First-principles data

According to r2SCAN meta-GGA, As5Cd2Ga4InS5Zn3 (Pm) has a volume of 22.8 Å³/atom. According to optB86b-vdW, MgTeSe (Pmn21) has a volume of 26.5 Å³/atom. At the r2SCAN+U level, F4Fe (I41/a) shows a volume of 12.6 Å³/atom. At the HSE06 hybrid DFT level, Ga5InN6 (P31m) shows a volume of 12.0 Å³/atom. At the r2SCAN meta-GGA level, BaLaO6ScZr (Pmc21) shows a volume of 14.1 Å³/atom. According to r2SCAN meta-GGA, CsCuS2 (Cmcm) has a volume of 35.3 Å³/atom. At the r2SCAN meta-GGA level, MgMn4S5 (R-3m) shows a volume of 17.4 Å³/atom. According to r2SCAN meta-GGA, Si3Zr2 (Pmmn) has a volume of 17.1 Å³/atom.